Compound & Space group & System & Functional & Remark & Result \\
\hline
cubic Co₂LiSi & Fm3̄m & - & LDA & - & elastic constant C44 148.0 GPa; Poisson's ratio (Hill average) 0.234; longitudinal speed of sound in a polycrystal 7.604 km/s; transverse speed of sound in a polycrystal 4.479 km/s; elastic Debye temperature 696.8 K \\
Cr4Al23 & P63/mmc & - & SevenNet-0 (machine-learned potential) & - & elastic constant C44 17.02 GPa; Poisson's ratio (Hill average) 0.392; longitudinal speed of sound in a polycrystal 6.012 km/s; transverse speed of sound in a polycrystal 2.534 km/s; elastic Debye temperature 340.9 K \\
tetragonal Cs₂SnBr₄I₂ & I4/mmm & - & PET-MAD-S 1.6+D3(BJ) (machine-learned potential) & - & elastic constant C44 11.07 GPa; Poisson's ratio (Hill average) 0.297; longitudinal speed of sound in a polycrystal 2.230 km/s; transverse speed of sound in a polycrystal 1.199 km/s; elastic Debye temperature 118.7 K \\
RuGaH6 & R-3 & - & SevenNet-l3i5 (machine-learned potential) & doubtful: the cell is unstable against strain in DFT & elastic constant C44 6.23 GPa; Poisson's ratio (Hill average) 0.164; longitudinal speed of sound in a polycrystal 2.389 km/s; transverse speed of sound in a polycrystal 1.514 km/s; elastic Debye temperature 234.6 K \\
tetragonal MnFe₂PtNi₄ & P4/mmm & - & MACE-MPA-0 (machine-learned potential) & - & elastic constant C44 124.7 GPa; Poisson's ratio (Hill average) 0.297; longitudinal speed of sound in a polycrystal 5.391 km/s; transverse speed of sound in a polycrystal 2.895 km/s; elastic Debye temperature 419.4 K \\
Hf2FeN & R-3m & - & MACE-MPA-0 (machine-learned potential) & - & elastic constant C44 52.61 GPa; Poisson's ratio (Hill average) 0.299; longitudinal speed of sound in a polycrystal 4.016 km/s; transverse speed of sound in a polycrystal 2.149 km/s; elastic Debye temperature 295.4 K \\
tetragonal Hf₅MoCo₄ & P4/mmm & - & SevenNet-l3i5 (machine-learned potential) & - & elastic constant C44 15.95 GPa; Poisson's ratio (Hill average) 0.429; longitudinal speed of sound in a polycrystal 3.957 km/s; transverse speed of sound in a polycrystal 1.398 km/s; elastic Debye temperature 186.6 K \\
tetragonal LuIrFeB₂ & I4̄m2 & - & MACE-MPA-0 (machine-learned potential) & - & elastic constant C44 102.2 GPa; Poisson's ratio (Hill average) 0.033; longitudinal speed of sound in a polycrystal 4.029 km/s; transverse speed of sound in a polycrystal 2.801 km/s; elastic Debye temperature 391.3 K \\
rhombohedral thallium hexafluoroantimonate & R3̄m & initial space group C2/m & PET-MAD-S 1.6 (machine-learned potential) & - & elastic constant C44 5.21 GPa; energy relative to the R-3m structure 0.01 meV/atom; Poisson's ratio (Hill average) 0.301; longitudinal speed of sound in a polycrystal 2.424 km/s; transverse speed of sound in a polycrystal 1.293 km/s; elastic Debye temperature 167.7 K \\
W8Pt & I4/mmm & - & SevenNet-l3i5 (machine-learned potential) & - & elastic constant C44 104.0 GPa; Poisson's ratio (Hill average) 0.374; longitudinal speed of sound in a polycrystal 4.574 km/s; transverse speed of sound in a polycrystal 2.050 km/s; elastic Debye temperature 271.7 K \\
trigonal NbMoSnC & P3̄m1 & - & PET-OMAD-S (machine-learned potential) & - & elastic constant C44 85.33 GPa; Poisson's ratio (Hill average) 0.324; longitudinal speed of sound in a polycrystal 5.371 km/s; transverse speed of sound in a polycrystal 2.739 km/s; elastic Debye temperature 370.4 K \\
Sn2ZrO4 & P42/mbc & - & MACE-MPA-0 (machine-learned potential) & - & elastic constant C44 20.55 GPa; Poisson's ratio (Hill average) 0.366 \\
rhombohedral PtAgSn₆ & R3̄ & - & PET-OMAD-S (machine-learned potential) & - & elastic constant C44 11.16 GPa; Poisson's ratio (Hill average) 0.419; longitudinal speed of sound in a polycrystal 2.969 km/s; transverse speed of sound in a polycrystal 1.107 km/s; elastic Debye temperature 128.9 K \\
Sc6UO12 & R-3 & - & MACE-MPA-0+D3(BJ) (machine-learned potential) & - & elastic constant C44 79.37 GPa; Poisson's ratio (Hill average) 0.316; longitudinal speed of sound in a polycrystal 6.981 km/s; transverse speed of sound in a polycrystal 3.623 km/s; elastic Debye temperature 528.2 K \\
YGaO3 & Pm-3m & - & PBEsol & - & elastic constant C44 99.29 GPa; Poisson's ratio (Hill average) 0.273; longitudinal speed of sound in a polycrystal 7.392 km/s; transverse speed of sound in a polycrystal 4.132 km/s; elastic Debye temperature 617.7 K \\
tetragonal Cd₂PbS₃ & I4/mmm & - & SevenNet-l3i5 (machine-learned potential) & - & elastic constant C44 11.83 GPa; Poisson's ratio (Hill average) 0.345; longitudinal speed of sound in a polycrystal 3.821 km/s; transverse speed of sound in a polycrystal 1.860 km/s; elastic Debye temperature 218.7 K \\
hexagonal Hf₂AlO & P6₃/mmc & - & MACE-MPA-0 (machine-learned potential) & - & elastic constant C44 100.3 GPa; Poisson's ratio (Hill average) 0.322; longitudinal speed of sound in a polycrystal 4.634 km/s; transverse speed of sound in a polycrystal 2.376 km/s; elastic Debye temperature 316.8 K \\
tetragonal LaSb₂O₄Cl & P4/mmm & - & SevenNet-l3i5 (machine-learned potential) & - & elastic constant C44 1.94 GPa; Poisson's ratio (Hill average) 0.366 \\
trigonal InAlPAs & P3m1 & lattice parameters set to InAlPSb values & PBEsol & - & elastic constant C44 27.16 GPa; Poisson's ratio (Hill average) 0.182; longitudinal speed of sound in a polycrystal 4.618 km/s; transverse speed of sound in a polycrystal 2.879 km/s; elastic Debye temperature 315.1 K \\
tetragonal YbBi₂O₄I & P4/mmm & - & PBEsol & - & elastic constant C44 22.03 GPa; Poisson's ratio (Hill average) 0.270; longitudinal speed of sound in a polycrystal 3.275 km/s; transverse speed of sound in a polycrystal 1.838 km/s; elastic Debye temperature 233.3 K \\
rhombohedral LuBiO₃ & R3c & - & PBEsol+D3(BJ) & - & elastic constant C44 48.61 GPa; Poisson's ratio (Hill average) 0.334; longitudinal speed of sound in a polycrystal 4.349 km/s; transverse speed of sound in a polycrystal 2.174 km/s; elastic Debye temperature 297.1 K \\
rhombohedral PtPdGe₂Si₂ & R3̄m & - & MACE-MPA-0 (machine-learned potential) & - & elastic constant C44 16.58 GPa; Poisson's ratio (Hill average) 0.434; longitudinal speed of sound in a polycrystal 4.277 km/s; transverse speed of sound in a polycrystal 1.456 km/s; elastic Debye temperature 189.5 K \\
trigonal MgHg₂STe₂ & P3m1 & - & PET-MAD-S 1.6 (machine-learned potential) & - & elastic constant C44 12.70 GPa; Poisson's ratio (Hill average) 0.353; longitudinal speed of sound in a polycrystal 3.142 km/s; transverse speed of sound in a polycrystal 1.498 km/s; elastic Debye temperature 159.4 K \\
tetragonal LiLuH₄ & I4₁/a & - & PET-MAD-S 1.6 (machine-learned potential) & - & elastic constant C44 34.21 GPa; Poisson's ratio (Hill average) 0.314; longitudinal speed of sound in a polycrystal 4.038 km/s; transverse speed of sound in a polycrystal 2.102 km/s; elastic Debye temperature 325.7 K \\
Ru5CoAl4 & P4/mmm & - & PET-OMat-S (machine-learned potential) & - & elastic constant C44 131.7 GPa; Poisson's ratio (Hill average) 0.292; longitudinal speed of sound in a polycrystal 6.195 km/s; transverse speed of sound in a polycrystal 3.356 km/s; elastic Debye temperature 470.2 K \\
hexagonal NbFeAs & P6̄2m & - & PET-OMat-S (machine-learned potential) & not the ground state & elastic constant C44 87.00 GPa; Poisson's ratio (Hill average) 0.294; longitudinal speed of sound in a polycrystal 5.391 km/s; transverse speed of sound in a polycrystal 2.912 km/s; elastic Debye temperature 398.4 K \\
cubic Li₂CdGe & Fm3̄m & - & r²SCAN & - & elastic constant C44 46.51 GPa; Poisson's ratio (Hill average) 0.311 \\
tetragonal perovskite SnTiO₃ & - & - & SevenNet-l3i5+D3(BJ) (machine-learned potential) & - & elastic constant C44 26.43 GPa; Poisson's ratio (Hill average) 0.270; longitudinal speed of sound in a polycrystal 4.688 km/s; transverse speed of sound in a polycrystal 2.631 km/s; elastic Debye temperature 367.8 K \\
trigonal InCdTiCl₆ & P312 & - & SevenNet-l3i5 (machine-learned potential) & - & elastic constant C44 5.42 GPa; Poisson's ratio (Hill average) 0.352; longitudinal speed of sound in a polycrystal 2.803 km/s; transverse speed of sound in a polycrystal 1.341 km/s; elastic Debye temperature 145.1 K \\
tetragonal MoTlOF₂ & P4/mmm & - & SevenNet-l3i5 (machine-learned potential) & - & elastic constant C44 23.22 GPa; Poisson's ratio (Hill average) 0.367; longitudinal speed of sound in a polycrystal 4.634 km/s; transverse speed of sound in a polycrystal 2.124 km/s; elastic Debye temperature 281.6 K \\
tetragonal MgZrAg & P4/nmm & - & PET-OMat-S (machine-learned potential) & - & elastic constant C44 46.12 GPa; Poisson's ratio (Hill average) 0.284; longitudinal speed of sound in a polycrystal 4.258 km/s; transverse speed of sound in a polycrystal 2.339 km/s; elastic Debye temperature 282.5 K \\
CoCu & P-3m1 & - & EAM (force field) & - & elastic constant C44 47.39 GPa; Poisson's ratio (Hill average) 0.327; longitudinal speed of sound in a polycrystal 4.988 km/s; transverse speed of sound in a polycrystal 2.528 km/s; elastic Debye temperature 373.9 K \\